Calculated properties

[r2SCAN meta-GGA] CoPSb in P2_1/c: elastic stiffness constant C46 = -29.6 GPa
[r²SCAN+U] Na3Fe(CO3)(PO4) in P21/m: elastic stiffness constant C44 = 2.2 GPa, elastic stiffness constant C55 = 36.8 GPa, elastic stiffness constant C66 = 19.1 GPa, elastic stiffness constant C15 = -7.3 GPa, elastic stiffness constant C25 = -4.8 GPa, elastic stiffness constant C35 = 0.9 GPa